Simulation summary

[DFT (PBEsol)] monoclinic hafnium titanate (HfTiO4) (P21), (1 0 0)-oriented surface, 14.6 Å thick film: electron affinity = 5.00 eV
[r2SCAN+D3(BJ)] rhombohedral Al4P2AsSb(11-20) surface (R3m), 4.1 Å thick film: electron affinity = 3.66 eV
[DFT (r2SCAN)] monoclinic NbVO5(0 1 0) surface (Cm), 9.3 Å thick film: electron affinity = 5.02 eV
[PBE+D3(BJ)] 3R-MoSSe, nanosheet, number of layers: 4 (remark: doubtful): electron affinity = 5.72 eV